Simulation summary

1. BaErAl3SiO3N4 (P63mc): r2SCANh density 5.35 g/cm³, energy above competing phases 19 meV/atom
2. Al2C3Th2 (Pnnm): GGA-PBEsol net magnetic moment 0.00 μB/atom
3. AgTe4Y5 (I4/m): r2SCAN+rVV10 formation energy -1.30 eV/atom
4. ordered Hg0.25Cd0.75 (P63/mmc): r²SCAN volume 22.4 Å³/atom
5. Ge2SeS2 (Cc): r2SCAN+rVV10 volume 28.3 Å³/atom
6. Ba5Sb4 (Cmce): r2SCAN+rVV10 volume 40.7 Å³/atom
7. MgRu6Zr5 (Immm), (011) face: r²SCAN surface energy 2.35 J/m2
8. Er3Tl (Pnma), gap: HSE06, wavelength: 365, period: 100, width: 30, height: 150: Meep, on r2SCAN wire-grid extinction ratio at 365 nm 17.2 dB, wire-grid transmittance at 365 nm 63 %
9. MgHgO2 (R-3m): Boltzmann equation in r2SCAN share of the lattice thermal conductivity that is tunnelling between modes at 300 K by the Boltzmann equation in r2SCAN 0.98 %, ratio of the best direction's lattice thermal conductivity to the worst's at 300 K by the Boltzmann equation in r2SCAN 1.60, lattice thermal conductivity in its worst direction at 300 K by the Boltzmann equation in r2SCAN 18.18 W/(m K), mean width of the phonons, as a share of their frequency, at 300 K by the Boltzmann equation in r2SCAN 2.01 %, mean lattice thermal conductivity in r2SCAN at 300 K 21.82 W/(m K)
10. Ba2Mn2OSb2 (P63/mmc): r2SCAN+rVV10 shear modulus 30 GPa, Young's modulus 76 GPa
11. BaCu2S4Sn (P3121): r2SCAN, harmonic lowest optical phonon at Γ (negative if imaginary) by r2SCAN 44 cm⁻¹, highest phonon at Γ without the LO shift by r2SCAN 358 cm⁻¹, lowest phonon among the waves that double the cell (negative if imaginary) by r2SCAN 24 cm⁻¹, most imaginary phonon (negative, or 0 if there is none) by r2SCAN 0 cm⁻¹, top of the phonon spectrum by r2SCAN 365 cm⁻¹, mean phonon frequency by r2SCAN 174 cm⁻¹
12. Ag5Ga (C2/m): r²SCAN shear modulus 21 GPa, Young's modulus 58 GPa